Computed values

We ran r²SCAN+SOC on Zn3Ge3P3SbAs2 [Cm, no. 8] (remark: doubtful: it includes the strain energy of another functional's geometry) and found that its mixing energy relative to ZnGePAs and ZnGePSb in the R3m structure is 0.657 meV atom⁻¹.